compound; case; functional; remark; quadrupole coupling C_Q of ⁶⁷Zn [MHz]; field-gradient asymmetry η
amorphous InGaZnO4 of low density (4.75 g/cm³); "Zn atom (neighbours O at 1.96, 1.96 and 2.15 Å; H at 1.73 Å; nearest metal Zn at 2.63 Å; 1.73 Å from the defect) at an O vacancy holding one H (charge +1; as H on metal; the missing O was bonded to 2 In and 1 Ga; nearest metals Ga at 1.9 Å, In at 2.4 Å, In at 2.9 Å, Zn at 3.3 Å and Zn at 4.0 Å)"; HSE06 on r2SCAN geometries; "such values missed their lab check; a learned potential made the glass"; 21.0; 0.75